With transition-state theory with Eckart tunneling on PW6B95-D3(BJ)//ωB97X-D3(BJ), we obtain for the homogeneous gas-phase silylation step RuCl2(CO)3 + Si2H6 → Ru(SiH3)Cl(CO)3 + SiH3Cl (remark: not checked against measurements; overstated, as the saddle lies below the reactants) a log10(k∞/cm³ molecule⁻¹ s⁻¹) at 100 °C of -12.6, a log10(k∞/cm³ molecule⁻¹ s⁻¹) at 200 °C of -13.2, a log10(k∞/cm³ molecule⁻¹ s⁻¹) at 300 °C of -13.6 and a log10(k∞/cm³ molecule⁻¹ s⁻¹) at 400 °C of -13.9.
Calculations on the gas-phase reaction Ru(C2H5)Cp(CO) + SiH3OH → RuH(OSiH3)(C2H5)Cp(CO) (second reactant: a molecular model of a lone silanol, in its smallest model; surface modeled: silica) with transition-state theory with Eckart tunneling on PBE0-D3(BJ)//ωB97X-D3(BJ) (remark: not checked against measurements) yield a log10(k∞/cm³ molecule⁻¹ s⁻¹) at 100 °C of -26.3, a log10(k∞/cm³ molecule⁻¹ s⁻¹) at 200 °C of -24.0, a log10(k∞/cm³ molecule⁻¹ s⁻¹) at 300 °C of -22.5 and a log10(k∞/cm³ molecule⁻¹ s⁻¹) at 400 °C of -21.4.
With transition-state theory with Eckart tunneling on r2SCAN-D4//ωB97X-D3(BJ), we obtain for the gas-phase oxidative addition Ru(dmbd)(CO)2 + H2 → RuH2(dmbd)(CO)2 (dmbd: 2,3-dimethylbutadiene) (remark: the same calculation in ωB97M-V missed its lab check on rates; in ωB97M-V at 300 °C it's limited by collisions, so only an upper bound; a lower saddle may exist; overstated, as the saddle lies below the reactants; may be far slower at low pressure) a log10(k∞/cm³ molecule⁻¹ s⁻¹) at 100 °C of -8.8, a log10(k∞/cm³ molecule⁻¹ s⁻¹) at 200 °C of -8.8, a log10(k∞/cm³ molecule⁻¹ s⁻¹) at 300 °C of -8.9 and a log10(k∞/cm³ molecule⁻¹ s⁻¹) at 400 °C of -9.3.
With transition-state theory with Eckart tunneling on PBE0-D3(BJ)//ωB97X-D3(BJ), we obtain for the gas-phase ligand exchange MoCp2Cl2 + AlH3 → MoHCp2Cl + AlH2Cl (remark: not checked against measurements; overstated, as the saddle lies below the reactants) a log10(k∞/cm³ molecule⁻¹ s⁻¹) at 100 °C of -14.3, a log10(k∞/cm³ molecule⁻¹ s⁻¹) at 200 °C of -14.3, a log10(k∞/cm³ molecule⁻¹ s⁻¹) at 300 °C of -14.3 and a log10(k∞/cm³ molecule⁻¹ s⁻¹) at 400 °C of -14.3.
Calculations on the gas-phase addition VOCl3 + HCl → V(OH)Cl4 with transition-state theory with Eckart tunneling on CCSD(T)//ωB97X-D3(BJ) (remark: not checked against measurements; may be far slower at low pressure; its basis overbinds saddles with such heavy atoms, so the barrier is probably too low) yield a log10(k∞/cm³ molecule⁻¹ s⁻¹) at 100 °C of -31.4, a log10(k∞/cm³ molecule⁻¹ s⁻¹) at 200 °C of -27.6, a log10(k∞/cm³ molecule⁻¹ s⁻¹) at 300 °C of -25.1 and a log10(k∞/cm³ molecule⁻¹ s⁻¹) at 400 °C of -23.3.
With transition-state theory with Eckart tunneling on r2SCAN-D4//ωB97X-D3(BJ), we obtain for the gas-phase oxidative addition Rh(Me-amd)(CO)2 + SiH4 → RhH(Me-amd)(SiH3)(CO)2 (Me-amd: N,N'-dimethylacetamidinate) (remark: the same calculation in ωB97M-V missed its lab check on rates; may be far slower at low pressure) a log10(k∞/cm³ molecule⁻¹ s⁻¹) at 100 °C of -19.4, a log10(k∞/cm³ molecule⁻¹ s⁻¹) at 200 °C of -18.2, a log10(k∞/cm³ molecule⁻¹ s⁻¹) at 300 °C of -17.4 and a log10(k∞/cm³ molecule⁻¹ s⁻¹) at 400 °C of -16.8.
Calculations on the gas-phase abstraction Ni(acac)2 + CH3 → Ni(CH3C(O)CHC(CH2)O)(acac) + CH4 (acac: acetylacetonate) with transition-state theory with Eckart tunneling on ωB97M-V//ωB97X-D3(BJ) (remark: not checked against measurements; a ground state's spin is unsure) yield a log10(k∞/cm³ molecule⁻¹ s⁻¹) at 100 °C of -18.4, a log10(k∞/cm³ molecule⁻¹ s⁻¹) at 200 °C of -17.5, a log10(k∞/cm³ molecule⁻¹ s⁻¹) at 300 °C of -16.8 and a log10(k∞/cm³ molecule⁻¹ s⁻¹) at 400 °C of -16.3.
With transition-state theory with Eckart tunneling on ωB97M-V//ωB97X-D3(BJ), we obtain for the oxidative addition Ru(CO)4(g) + SiH2Cl2(g) → Ru(SiH2Cl)Cl(CO)4(g) (remark: this method missed its lab check on rates; overstated, as the saddle lies below the reactants; may be far slower at low pressure) a log10(k∞/cm³ molecule⁻¹ s⁻¹) at 100 °C of -14.4, a log10(k∞/cm³ molecule⁻¹ s⁻¹) at 200 °C of -14.6, a log10(k∞/cm³ molecule⁻¹ s⁻¹) at 300 °C of -14.7 and a log10(k∞/cm³ molecule⁻¹ s⁻¹) at 400 °C of -14.7.
With transition-state theory with Eckart tunneling on r2SCAN-D4//ωB97X-D3(BJ), we obtain for the gas-phase reaction MoCl5 + Si(OH)(OSiH3)3 → Mo(OSi(OSiH3)3)Cl4 + HCl (second reactant: a molecular model of a lone silanol; surface modeled: silica) (remark: not checked against measurements) a log10(k∞/cm³ molecule⁻¹ s⁻¹) at 100 °C of -16.5, a log10(k∞/cm³ molecule⁻¹ s⁻¹) at 200 °C of -16.6, a log10(k∞/cm³ molecule⁻¹ s⁻¹) at 300 °C of -16.6 and a log10(k∞/cm³ molecule⁻¹ s⁻¹) at 400 °C of -16.6.
With transition-state theory with Eckart tunneling on PW6B95-D3(BJ)//ωB97X-D3(BJ), we obtain for the gas-phase reaction Ru(chd)(CO)2 + SiH3OH → RuH(OSiH3)(chd)(CO)2 (second reactant: a molecular model of a lone silanol, in its smallest model; surface modeled: silica; chd: 1,3-cyclohexadiene) (remark: not checked against measurements) a log10(k∞/cm³ molecule⁻¹ s⁻¹) at 100 °C of -27.2, a log10(k∞/cm³ molecule⁻¹ s⁻¹) at 200 °C of -24.8, a log10(k∞/cm³ molecule⁻¹ s⁻¹) at 300 °C of -23.1 and a log10(k∞/cm³ molecule⁻¹ s⁻¹) at 400 °C of -21.9.
With transition-state theory with Eckart tunneling on r2SCAN-D4//ωB97X-D3(BJ), we obtain for the gas-phase reaction Al(CH3)3 + SiF(OH)(OSiH3)2 → Al(OSiF(OSiH3)2)(CH3)2 + CH4 (second reactant: a molecular model of a silanol beside a fluoride; surface modeled: silica) (remark: not checked against measurements; overstated, as the saddle lies below the reactants) a log10(k∞/cm³ molecule⁻¹ s⁻¹) at 100 °C of -11.1, a log10(k∞/cm³ molecule⁻¹ s⁻¹) at 200 °C of -12.2, a log10(k∞/cm³ molecule⁻¹ s⁻¹) at 300 °C of -12.9 and a log10(k∞/cm³ molecule⁻¹ s⁻¹) at 400 °C of -13.3.
With transition-state theory with Eckart tunneling on r2SCAN-D4//ωB97X-D3(BJ), we obtain for the gas-phase ligand exchange GeCl4 + Al(N(CH3)2)3 → GeCl3N(CH3)2 + Al(N(CH3)2)2Cl (remark: not checked against measurements; overstated, as the saddle lies below the reactants) a log10(k∞/cm³ molecule⁻¹ s⁻¹) at 100 °C of -15.4, a log10(k∞/cm³ molecule⁻¹ s⁻¹) at 200 °C of -15.3, a log10(k∞/cm³ molecule⁻¹ s⁻¹) at 300 °C of -15.3 and a log10(k∞/cm³ molecule⁻¹ s⁻¹) at 400 °C of -15.2.
With transition-state theory with Eckart tunneling on PW6B95-D3(BJ)//ωB97X-D3(BJ), we obtain for the formation of Rh(N(CH3)2)(CO)2 and SiH3CH2CHCH2 from Rh(CH2CHCH2)(CO)2 and SiH3N(CH3)2 by gas-phase ligand exchange (remark: not checked against measurements) a log10(k∞/cm³ molecule⁻¹ s⁻¹) at 100 °C of -34.5, a log10(k∞/cm³ molecule⁻¹ s⁻¹) at 200 °C of -30.7, a log10(k∞/cm³ molecule⁻¹ s⁻¹) at 300 °C of -28.3 and a log10(k∞/cm³ molecule⁻¹ s⁻¹) at 400 °C of -26.5.
With transition-state theory with Eckart tunneling on PW6B95-D3(BJ)//ωB97X-D3(BJ), we obtain for SnCl4 + Zn(C2H5)2 → Sn(C2H5)Cl3 + Zn(C2H5)Cl (gas-phase ligand exchange) (remark: not checked against measurements) a log10(k∞/cm³ molecule⁻¹ s⁻¹) at 100 °C of -16.0, a log10(k∞/cm³ molecule⁻¹ s⁻¹) at 200 °C of -15.9, a log10(k∞/cm³ molecule⁻¹ s⁻¹) at 300 °C of -15.8 and a log10(k∞/cm³ molecule⁻¹ s⁻¹) at 400 °C of -15.7.
With transition-state theory with Eckart tunneling on CCSD(T)//ωB97X-D3(BJ), we obtain for the abstraction WF6(g) + SiH3(g) → WF5(g) + SiH3F(g) (remark: not checked against measurements; strong spin-orbit coupling is left out; its basis overbinds saddles with such heavy atoms, so the barrier is probably too low) a log10(k∞/cm³ molecule⁻¹ s⁻¹) at 100 °C of -17.9, a log10(k∞/cm³ molecule⁻¹ s⁻¹) at 200 °C of -16.7, a log10(k∞/cm³ molecule⁻¹ s⁻¹) at 300 °C of -16.0 and a log10(k∞/cm³ molecule⁻¹ s⁻¹) at 400 °C of -15.4.
With transition-state theory with Eckart tunneling on PW6B95-D3(BJ)//ωB97X-D3(BJ), we obtain for Rh(CH2CHCH2)3 + SiH2I2 → Rh(CH2CHCH2)2I + SiH2ICH2CHCH2 (gas-phase ligand exchange) (remark: not checked against measurements) a log10(k∞/cm³ molecule⁻¹ s⁻¹) at 100 °C of -18.9, a log10(k∞/cm³ molecule⁻¹ s⁻¹) at 200 °C of -18.4, a log10(k∞/cm³ molecule⁻¹ s⁻¹) at 300 °C of -18.0 and a log10(k∞/cm³ molecule⁻¹ s⁻¹) at 400 °C of -17.7.
With transition-state theory with Eckart tunneling on PW6B95-D3(BJ)//ωB97X-D3(BJ), we obtain for the gas-phase abstraction Ru(EtCp)(dmpd) + CH3 → Ru(CH3C(CH2)CHC(CH2)CH2)(EtCp) + CH4 (dmpd: 2,4-dimethylpentadienyl) (remark: not checked against measurements) a log10(k∞/cm³ molecule⁻¹ s⁻¹) at 100 °C of -16.9, a log10(k∞/cm³ molecule⁻¹ s⁻¹) at 200 °C of -16.2, a log10(k∞/cm³ molecule⁻¹ s⁻¹) at 300 °C of -15.7 and a log10(k∞/cm³ molecule⁻¹ s⁻¹) at 400 °C of -15.4.
Calculations on the gas-phase ligand exchange Ir(C2H4)2Cp + AlH3 → IrH(C2H4)2 + AlH2Cp with transition-state theory with Eckart tunneling on r2SCAN-D4//ωB97X-D3(BJ) (remark: not checked against measurements; one step's saddle wasn't found in DFT) yield a log10(k∞/cm³ molecule⁻¹ s⁻¹) at 100 °C of -19.1, a log10(k∞/cm³ molecule⁻¹ s⁻¹) at 200 °C of -16.8, a log10(k∞/cm³ molecule⁻¹ s⁻¹) at 300 °C of -15.9 and a log10(k∞/cm³ molecule⁻¹ s⁻¹) at 400 °C of -15.5.
With transition-state theory with Eckart tunneling on PW6B95-D3(BJ)//ωB97X-D3(BJ), we obtain for the gas-phase reaction of TiBr4 with (CH3)2NNH2 to form Ti(CH3N(CH3)NH)Br3 by proton transfer and HBr elimination (remark: the same calculation in ωB97M-V missed its lab check on rates) a log10(k∞/cm³ molecule⁻¹ s⁻¹) at 100 °C of -16.6, a log10(k∞/cm³ molecule⁻¹ s⁻¹) at 200 °C of -16.3, a log10(k∞/cm³ molecule⁻¹ s⁻¹) at 300 °C of -16.1 and a log10(k∞/cm³ molecule⁻¹ s⁻¹) at 400 °C of -15.9.
With transition-state theory with Eckart tunneling on CCSD(T)//ωB97X-D3(BJ), we obtain for the gas-phase protolysis GaF3 + HCOOH → Ga(HCOO)F2 + HF (remark: the same calculation in ωB97M-V missed its lab check on rates; in ωB97M-V at 300 °C it's limited by collisions, so only an upper bound; overstated, as the saddle lies below the reactants; its basis overbinds saddles with such heavy atoms, so the barrier is probably too low) a log10(k∞/cm³ molecule⁻¹ s⁻¹) at 100 °C of -9.4, a log10(k∞/cm³ molecule⁻¹ s⁻¹) at 200 °C of -9.4, a log10(k∞/cm³ molecule⁻¹ s⁻¹) at 300 °C of -9.4 and a log10(k∞/cm³ molecule⁻¹ s⁻¹) at 400 °C of -9.5.
Calculations on the gas-phase ligand exchange SiH3N(CH3)2 + Al(N(CH3)2)3 → SiH2(N(CH3)2)2 + AlH(N(CH3)2)2 with transition-state theory with Eckart tunneling on PBE0-D3(BJ)//ωB97X-D3(BJ) (remark: not checked against measurements; a lower saddle may exist; overstated, as the saddle lies below the reactants) yield a log10(k∞/cm³ molecule⁻¹ s⁻¹) at 100 °C of -16.2, a log10(k∞/cm³ molecule⁻¹ s⁻¹) at 200 °C of -16.4, a log10(k∞/cm³ molecule⁻¹ s⁻¹) at 300 °C of -16.5 and a log10(k∞/cm³ molecule⁻¹ s⁻¹) at 400 °C of -16.5.
Calculations on the abstraction WCl5(g) + CH3(g) → WCl4(g) + CH3Cl(g) with transition-state theory with Eckart tunneling on PBE0-D3(BJ)//ωB97X-D3(BJ) (remark: not checked against measurements; strong spin-orbit coupling is left out) yield a log10(k∞/cm³ molecule⁻¹ s⁻¹) at 100 °C of -11.9, a log10(k∞/cm³ molecule⁻¹ s⁻¹) at 200 °C of -11.9, a log10(k∞/cm³ molecule⁻¹ s⁻¹) at 300 °C of -11.9 and a log10(k∞/cm³ molecule⁻¹ s⁻¹) at 400 °C of -11.9.
Calculations on the gas-phase protolysis TaI5 + N2H4 → Ta(NH2NH)I4 + HI with transition-state theory with Eckart tunneling on r2SCAN-D4//ωB97X-D3(BJ) (remark: the same calculation in ωB97M-V missed its lab check on rates; overstated, as the saddle lies below the reactants) yield a log10(k∞/cm³ molecule⁻¹ s⁻¹) at 100 °C of -10.0, a log10(k∞/cm³ molecule⁻¹ s⁻¹) at 200 °C of -11.2, a log10(k∞/cm³ molecule⁻¹ s⁻¹) at 300 °C of -11.9 and a log10(k∞/cm³ molecule⁻¹ s⁻¹) at 400 °C of -12.5.
Calculations on the gas-phase reaction CH3CH2SH + Si(CH3)(OSiH3)3 → CH4 + Si(OSiH3)3(SCH2CH3) (second reactant: a molecular model of a methyl; surface modeled: a low-k organosilicate) with transition-state theory with Eckart tunneling on PBE0-D3(BJ)//ωB97X-D3(BJ) (remark: not checked against measurements) yield a log10(k∞/cm³ molecule⁻¹ s⁻¹) at 100 °C of -45.5, a log10(k∞/cm³ molecule⁻¹ s⁻¹) at 200 °C of -39.4, a log10(k∞/cm³ molecule⁻¹ s⁻¹) at 300 °C of -35.3 and a log10(k∞/cm³ molecule⁻¹ s⁻¹) at 400 °C of -32.4.
Calculations on the gas-phase reaction H2O + Si(NH2)4 → NH3 + Si(OH)(NH2)3 (second reactant: a molecular model of an amino group; surface modeled: silicon nitride) with transition-state theory with Eckart tunneling on PBE0-D3(BJ)//ωB97X-D3(BJ) (remark: not checked against measurements) yield a log10(k∞/cm³ molecule⁻¹ s⁻¹) at 100 °C of -22.8, a log10(k∞/cm³ molecule⁻¹ s⁻¹) at 200 °C of -20.8, a log10(k∞/cm³ molecule⁻¹ s⁻¹) at 300 °C of -19.5 and a log10(k∞/cm³ molecule⁻¹ s⁻¹) at 400 °C of -18.5.
Calculations on the gas-phase protolysis IrF6 + CH3CH(CH3)OH → Ir(CH3CH(CH3)O)F5 + HF with transition-state theory with Eckart tunneling on ωB97M-V//ωB97X-D3(BJ) (remark: this method missed its lab check on rates; strong spin-orbit coupling is left out) yield a log10(k∞/cm³ molecule⁻¹ s⁻¹) at 100 °C of -23.5, a log10(k∞/cm³ molecule⁻¹ s⁻¹) at 200 °C of -21.3, a log10(k∞/cm³ molecule⁻¹ s⁻¹) at 300 °C of -19.9 and a log10(k∞/cm³ molecule⁻¹ s⁻¹) at 400 °C of -18.8.
Calculations on Si(CH3)4 + BH3 → SiH(CH3)3 + BH2CH3 (gas-phase ligand exchange) with transition-state theory with Eckart tunneling on r2SCAN-D4//ωB97X-D3(BJ) (remark: not checked against measurements) yield a log10(k∞/cm³ molecule⁻¹ s⁻¹) at 100 °C of -19.5, a log10(k∞/cm³ molecule⁻¹ s⁻¹) at 200 °C of -18.2, a log10(k∞/cm³ molecule⁻¹ s⁻¹) at 300 °C of -17.4 and a log10(k∞/cm³ molecule⁻¹ s⁻¹) at 400 °C of -16.7.
With transition-state theory with Eckart tunneling on r2SCAN-D4//ωB97X-D3(BJ), we obtain for the gas-phase silylation Ti(N(CH3)2)3Cp + Si2H6 → Ti(N(CH3)2)2(SiH3)Cp + SiH3N(CH3)2 (remark: not checked against measurements) a log10(k∞/cm³ molecule⁻¹ s⁻¹) at 100 °C of -36.2, a log10(k∞/cm³ molecule⁻¹ s⁻¹) at 200 °C of -32.3, a log10(k∞/cm³ molecule⁻¹ s⁻¹) at 300 °C of -29.8 and a log10(k∞/cm³ molecule⁻¹ s⁻¹) at 400 °C of -27.9.
With transition-state theory with Eckart tunneling on r2SCAN-D4//ωB97X-D3(BJ), we obtain for the gas-phase oxidative-addition reaction [Ir(acac)(CO)2] + HI → [IrH(acac)I(CO)2] (acac: acetylacetonate) (remark: the same calculation in ωB97M-V missed its lab check on rates; may be far slower at low pressure) a log10(k∞/cm³ molecule⁻¹ s⁻¹) at 100 °C of -14.9, a log10(k∞/cm³ molecule⁻¹ s⁻¹) at 200 °C of -14.6, a log10(k∞/cm³ molecule⁻¹ s⁻¹) at 300 °C of -14.4 and a log10(k∞/cm³ molecule⁻¹ s⁻¹) at 400 °C of -14.3.
Calculations on the gas-phase addition MoO2(acac)2 + SiH4 → MoH(O)(SiH3O)(acac)2 (acac: acetylacetonate) with transition-state theory with Eckart tunneling on PBE0-D3(BJ)//ωB97X-D3(BJ) (remark: not checked against measurements; may be far slower at low pressure) yield a log10(k∞/cm³ molecule⁻¹ s⁻¹) at 100 °C of -30.7, a log10(k∞/cm³ molecule⁻¹ s⁻¹) at 200 °C of -27.1, a log10(k∞/cm³ molecule⁻¹ s⁻¹) at 300 °C of -24.8 and a log10(k∞/cm³ molecule⁻¹ s⁻¹) at 400 °C of -23.1.
With transition-state theory with Eckart tunneling on PW6B95-D3(BJ)//ωB97X-D3(BJ), we obtain for the gas-phase abstraction Al(CH3CH(CH3)O)(CH3)2 + OH → Al(CH3CH(CH3)O)(CH2)(CH3) + H2O (remark: in ωB97M-V at 300 °C it's limited by collisions, so only an upper bound; overstated, as the saddle lies below the reactants; the pair may be trapped as a complex) a log10(k∞/cm³ molecule⁻¹ s⁻¹) at 100 °C of -9.2, a log10(k∞/cm³ molecule⁻¹ s⁻¹) at 200 °C of -9.2, a log10(k∞/cm³ molecule⁻¹ s⁻¹) at 300 °C of -9.1 and a log10(k∞/cm³ molecule⁻¹ s⁻¹) at 400 °C of -9.1.
With transition-state theory with Eckart tunneling on PW6B95-D3(BJ)//ωB97X-D3(BJ), we obtain for the oxidative addition RhCl(CO)(g) + CH3CH2I(g) → Rh(C2H5)ClI(CO)(g) (remark: the same calculation in ωB97M-V missed its lab check on rates; needs a change of spin, so may be far slower; overstated, as the saddle lies below the reactants; may be far slower at low pressure; backside and radical paths weren't searched) a base-10 logarithm of the bimolecular rate constant in cm³ molecule⁻¹ s⁻¹ for the singlet path at 100 °C in the high-pressure limit of -9.8, a base-10 logarithm of the bimolecular rate constant in cm³ molecule⁻¹ s⁻¹ for the singlet path at 200 °C in the high-pressure limit of -10.6, a base-10 logarithm of the bimolecular rate constant in cm³ molecule⁻¹ s⁻¹ for the singlet path at 300 °C in the high-pressure limit of -11.3 and a base-10 logarithm of the bimolecular rate constant in cm³ molecule⁻¹ s⁻¹ for the singlet path at 400 °C in the high-pressure limit of -11.8.